r²SCAN+D3(BJ) run on Mo₃ReS₁₀Ta [Cm] finished: volume = 18 Å^3/atom
vdW-DF2 run on ordered Sc₀.₅Al₀.₅N [C2/m], Ge_Al defect (site 3 of 3), 1 in 8 (remark: doubtful: it includes the strain energy of another functional's geometry) finished: substitution energy E_sub = 4.9 eV
DFT (PBEsol) run on F₃KMn [P2₁/m], (001) facet, 8.8 Å film (remark: not the ground state) finished: surface energy σ = 0.4 J/m^2
vdW-DF3-opt2 run on AlTi₈ [I4/mmm] finished: average DOS within approximately ±0.2 eV of the Fermi level = 1.261 states/eV per atom
rMS-RPBEl run on HfTaS2Te2 [P3m1], neutral Te vacancy (next to 3 Ta), 24-atom cell finished: average DOS within approximately ±0.4 eV of the Fermi level = 0.357 states/eV per atom
M06-SX run on NiAs-type AlP [P63/mmc] finished: average DOS within approximately ±0.4 eV of the Fermi level = 0.095 states/eV per atom
optPBE-vdW run on BaPdGeSi2 [I4mm], (100) surface, 4.4 Å film (remark: doubtful: it includes the strain energy of another functional's geometry) finished: surface energy σ = 0.8 J/m^2
HSE06 hybrid DFT run on CsRbSe₄Y₂ [P6̄m2], (112̄0) facet, 10.4 Å film finished: calculated min. direct gap = 2.705 eV
DFT (PBEsol) run on MoNi₂Si₃ [R3m], (112̄0) facet, 3.7 Å film finished: calculated bandgap energy = 0.0 eV
vdW-DF2 run on CoRu₃V₄ [P4/mmm], Mo_Ru defect (8-fold site), 1 in 12 finished: average DOS within approximately ±0.4 eV of the Fermi level = 1.414 states/eV per atom, near-EF spin polarization = 4.20 %, M_tot per cell = 8.497 μ_B, largest local spin magnetic moment μ_spin = 1.152 μ_B
r²SCAN+D3(BJ) run on PtV2Te6 [C2/m], sheet, 2 layers finished: average DOS within approximately ±0.2 eV of the Fermi level = 0.541 states/eV per atom, near-EF spin polarization = 48.16 %, largest local spin magnetic moment μ_spin = 1.855 μ_B
sX-LDA run on OSn [P2₁2₁2₁], (010) facet, 13.6 Å film finished: calculated bandgap energy = 1.5 eV; vs experiment: bulk OSn (P4/nmm): band gap = 0.7 eV (indirect, approximate)
HSE06 hybrid DFT run on BaGe₂Ru₂ [Fddd], Ruᵢ× defect, 30-atom cell, from the pure elements (remark: doubtful: it includes the strain energy of another functional's geometry) finished: defect formation energy = 2.6 eV
r2SCAN meta-GGA run on Al₃Mo₄ [I4/mmm], Ga_Al defect (next to 8 Al and 6 Mo), 1 in 15 finished: average DOS within approximately ±0.4 eV of the Fermi level = 0.493 states/eV per atom
BEEF-vdW run on AuNb₆Rh [Pm3̄], Nb_Rh× defect, 32-atom cell, from the pure elements (remark: doubtful: it includes the strain energy of another functional's geometry) finished: defect formation energy = 1.0 eV
HSE06 hybrid DFT run on AlCuNbNi [F4̄3m], (110) facet, 4.2 Å film (remark: doubtful: it includes the strain energy of another functional's geometry) finished: surface energy σ = 1.9 J/m^2